## RhCl(CO)₂* → RhCl(CO)* + CO* on Rh(211) precovered with 3.7 Si atoms/nm², 1.07 nm² surface supercell
rev-vdW-DF2 results
dTS(Rh-O), breaking bond: 3.01 Å
ν‡ (magnitude of the imaginary frequency, fixed slab): 33 cm-1
net charge on the adsorbate at the saddle point (Bader partitioning): -1.16 e
ZPE difference between transition state and initial state: 0.00 eV